First-principles data

Li3AgZr2S6 (C2/m) was studied in DFT (r2SCAN), where its volume per atom equals 18.6 Å^3/atom.
FeAu2 (#139) was studied in DFT (r2SCAN), where its interband imaginary permittivity ε″ at 3 eV equals 8.4 and its interband imaginary permittivity ε″ at 5 eV equals 6.7.
Ba2GaTeSe5 (#36) was studied in r²SCAN+rVV10, where its calculated band gap equals 0.00 eV.
Within DFT (r2SCAN), GdMnSi (#129) is found to have a bare conduction-electron plasma energy E_p of 1.50 eV, an unscreened plasma energy (minimum over polarisation directions) of 1.45 eV, an energy of the lowest-lying plasmon of 15.32 eV, a solar absorptance of an opaque sample of 52 %, a luminous transmittance T_lum for a 10 nm thin film of 27 % and a width of the hyperbolic frequency range of 0.00 eV.
Within DFT (r2SCAN), LiAgV2O4F4 (P2/c) is found to have an electron band mass of 20.00 m0.
Within r²SCAN+rVV10, SrCaCuAl (R3m) is found to have a bulk modulus B of 22.4 GPa.
Within DFT (r2SCAN), PbTcF6 (C2/m) is found to have a m* of holes at 4° from the a-axis of 11 m0 and a hole effective mass along [010] of 20 m0.
RbICl6 (#15) was studied in r²SCAN+rVV10, where its elastic constant C44 equals 7.9 GPa, its elastic constant C55 equals 7.8 GPa, its elastic constant C66 equals 7.4 GPa, its elastic constant C15 equals -0.7 GPa, its elastic constant C25 equals -0.2 GPa and its elastic constant C35 equals 1.9 GPa.
Ga5P3Te2S (#25) was studied in DFT (r2SCAN), where its valence-band separation E_v1 − E_v2 equals 0.06 eV.
Gd3Ru (#62) was studied in DFT (r2SCAN), where its resistivity–mean free path product along the worst axis equals 31.3 ×10⁻¹⁶ Ω m² and its spin polarization of the current equals -6 %.
Within DFT (r2SCAN), CaZr2Ir3 (#123) is found to have an interband imaginary permittivity ε″ at 3 eV of 12 and an interband imaginary permittivity ε″ at 5 eV of 12.
Ta3Zn3N (Fd-3m) was studied in DFT (r2SCAN), where its DOS at the Fermi level (SOC included) equals 0.49 per eV per atom and its SOC-corrected cohesive energy equals 5.09 eV per atom.
Within DFT (r2SCAN), Pd8Al2Ge (#12) is found to have a nearest-neighbour bond length d(Pd–Al) of 2.43 Å and a nearest-neighbour bond length d(Pd–Ge) of 2.49 Å.
Within DFT (r2SCAN), AgMgO2 (#65) is found to have a bulk modulus of 137 GPa.
Li4SnVO6 (#5) was studied in r²SCAN+U, where its total magnetic moment per atom equals 0.08 μB/atom.
Within r²SCAN+U, KPu(PO4)2 (C2/m) is found to have an average Bader volume of K of 21.4 Å3, an average Bader volume of Pu of 14.8 Å3, an average Bader volume of P of 3.0 Å3 and an average Bader volume of O of 17.4 Å3.
Within r²SCAN+U, Li3Mn2Cl8 (#12) is found to have a volume per atom of 20.8 Å^3/atom.
SrCa5Bi6 (#10) was studied in r²SCAN+rVV10, where its L* (CIELAB colour) equals 74, its a* (CIELAB colour) equals 2, its CIELAB b* (+ yellow, − blue) equals 18 and its C*_ab equals 18.
Within r²SCAN+U+rVV10, Ag2FeI4 (#121) is found to have a nearest-neighbour bond length d(Fe–I) of 2.66 Å and a nearest-neighbour bond length d(Ag–I) of 2.82 Å.
Within r²SCAN+rVV10, RbInO (#12) is found to have an average Bader volume of Rb of 26.7 Å3, an average Bader volume of In of 30.9 Å3 and an average Bader volume of O of 15.4 Å3.
K3Hg2Cl7 (I4/mmm) was studied in r²SCAN+rVV10, where its mean Bader effective charge Q_B of K equals 0.89 e, its mean Bader effective charge Q_B of Hg equals 0.94 e and its mean Bader effective charge Q_B of Cl equals -0.65 e.
NiMnP2O7 (#5) was studied in r²SCAN+U, where its elastic constant C44 equals 85.2 GPa, its elastic constant C55 equals 72.4 GPa, its elastic constant C66 equals 29.9 GPa, its elastic constant C15 equals 6.5 GPa, its elastic constant C25 equals 24.8 GPa and its elastic constant C35 equals 16.2 GPa.
The 99Ru Mössbauer parameters of Ru6ZnAl5 (#71) was studied in DFT (r2SCAN), where its ⟨δ⟩ relative to Ru metal equals -0.40 mm/s.
La2InSe (#63) was studied in r²SCAN+rVV10, where its elastic constant C11 equals 73.5 GPa, its elastic constant C12 equals 38.7 GPa, its elastic constant C13 equals 58.7 GPa, its elastic constant C22 equals 133 GPa, its elastic constant C23 equals 28.3 GPa and its elastic constant C33 equals 95.4 GPa.
Within DFT (r2SCAN), Nb4Cu3 (P6/mmm) is found to have a volume per atom of 15.2 Å^3/atom.
YCuZnP2 (P3m1) was studied in DFT (r2SCAN), where its Pugh's ductility index (B/G) equals 1.84, its longitudinal sound velocity equals 5.70 km/s, its transverse sound velocity equals 3.20 km/s, its average elastic wave velocity v_m equals 3.56 km/s, its θ_Debye equals 406 K and its glass limit of κ_lat equals 0.99 W/(m·K).
Within DFT (r2SCAN), trolleite (Al4(PO4)3(OH)3) is found to have a distance to the convex hull of 0.0 meV/atom, an E_coh of 5.56 eV per atom and a ρ of 3.09 g/cm3. In experiments on it, the density is 3.1 g/cm³ (trolleite, natural mineral, minor Fe and Ca).
Within r²SCAN+rVV10, Sr3CaY3Te8 (#166) is found to have a formation energy from the elements of -1.82 eV per atom.
Zr4In5Ga2 (#10) was studied in DFT (r2SCAN), where its nearest-neighbour Ga–Ga distance equals 2.61 Å, its nearest-neighbour bond length d(In–Ga) equals 2.84 Å, its nearest-neighbour bond length d(Zr–Ga) equals 2.88 Å and its nearest-neighbour In–In distance equals 2.96 Å.
Within DFT (r2SCAN), Y3Rh7Pt2 (#166) is found to have a mean Bader effective charge Q_B of Y of 1.76 e, a mean Bader effective charge Q_B of Rh of -0.57 e and a mean Bader effective charge Q_B of Pt of -0.67 e.
Rb4Np3O10 (#139) was studied in hybrid DFT (HSE06), where its calculated band gap equals 0.00 eV.
La3Pd2Cu4 (C2/m) was studied in DFT (r2SCAN), where its bare conduction-electron plasma energy E_p equals 4.10 eV, its unscreened plasma energy (minimum over polarisation directions) equals 3.49 eV, its energy of the lowest-lying plasmon equals 11.11 eV, its quasi-static Q_LSPR (−ε_1/ε_2) at 633 nm equals 0.14, its solar absorptance of an opaque sample equals 41 % and its luminous transmittance T_lum for a 10 nm thin film equals 34 %.